S_{O} (site 2 of 3) in Al4 C1 O4 in Cmc2₁ (12.5% S) was studied in DFT-HSE06, where its unit cell dimension a equals 5.884 Å, its b equals 8.649 Å, its cell length c equals 9.247 Å, its mean dopant-site bond length (CN = 3) equals 2.191 Å and its change in average atomic volume equals 5.346 %.
Within HSE06+D3(BJ), Hf1 Pt2 S8 Sn1 in Cm is found to have a computed widest band gap in the vicinity of the Fermi level of 1.607 eV and a computed HOMO-LUMO energy gap ΔE_HL of 1.607 eV.